DFT (PBE) gives PbFe2SnO6 (R3) (+6.75% shear strain between [1-100] and [11-20]) a net magnetization of 0.00 μB per atom.

DFT (PBE) gives MnZrO3 (R3c) (-3% biaxial strain in the (0001) plane) a net magnetization of 0.00 μB per atom.

r2SCAN meta-GGA predicts that F5 Mn4 O3 (Imm2) has a net magnetization of 1.42 μB per atom.

DFT (PBEsol) predicts that Co1 Mn1 Pd1 Pt1 (Pmm2) (uniaxial strain ∥ [100]: -0.5%) has a net magnetization of 0.00 μB per atom.